Simulation summary

formula  space group  method  theoretical electronic band gap [eV]
NiAuCu2In2  P-6m2  PBEsol  0.00